DFT results

[DFT-PBEsol] PdNiSi4 [R-3m], (11-20) surface, 7.9 Å film: density of states within about 0.2 eV of the Fermi level = 0.286 states/eV per atom
[WC] LaSe, film, in (001) orientation,, thickness t ≈ 9 Å: density of states within about 0.2 eV of the Fermi level = 0.483 states/eV per atom
[DFT-PBE] (110)-oriented B2 CoAl surface, film 8.0 angstroms in thickness: density of states within about 0.2 eV of the Fermi level = 0.708 states/eV per atom
[DFT-PBEsol] (001)-oriented Mg₄Ni₃ surface [C2/m], film 16.0 angstroms in thickness: density of states within about 0.2 eV of the Fermi level = 0.620 states/eV per atom
[DFT-PBEsol] tetra-auricupride (AuCu), (110) surface, film 4.0 angstroms in thickness: density of states within about 0.2 eV of the Fermi level = 0.340 states/eV per atom
[DFT-r2SCAN] SnC [P3m1]: density of states within about 0.2 eV of the Fermi level = 0.063 states/eV per atom
[optB88-vdW] Ta2PdSe6 [C2/m], sheet, 1 layer: density of states within about 0.2 eV of the Fermi level = 0.130 states/eV per atom
[DFT-PBEsol] RhPt [R3̄m]: density of states within about 0.2 eV of the Fermi level = 1.682 states/eV per atom, mean Fermi velocity = 4.350 10⁵ m/s